Calculated properties

1. transition state of the gas-phase oxidative addition Rh(Me-amd)(CO)2 + H2O → RhH(Me-amd)(OH)(CO)2, singlet path; Me-amd: N,N'-dimethylacetamidinate: ωB97X-D3(BJ) breaking O–H bond length 1.47 Å, Mayer bond order of the breaking O–H bond 0.31, length of the developing rhodium–oxygen bond 2.05 Å, Rh–O Mayer bond order (forming bond) 0.61, length of the developing rhodium–hydrogen bond 1.57 Å, Rh–H Mayer bond order (forming bond) 0.65
2. oxidative addition Ru(CH2CHCH2)2(g) + CH3OH(g) → RuH(CH2CHCH2)2(CH3O)(g): ωB97X-D3(BJ) d(O–H) of the broken bond in the product 2.64 Å, Mayer bond index for the cleaved O-H bond in the product 0.04, r_Ru–O (new bond, product geometry) 1.95 Å, Mayer bond order of the new Ru-O bond in the product 0.73, r_Ru–H (new bond, product geometry) 1.53 Å, Mayer bond order of the new Ru-H bond in the product 0.93
3. the gas-phase oxidative addition RhCl3 + H2O → RhH(OH)Cl3: ωB97X-D3(BJ) second reactant's reacting O–H bond length 0.96 Å, Mayer bond order (MBO) of the reactive O–H bond in the second reactant 1.00, O Hirshfeld charge (reactant 2) -0.33 e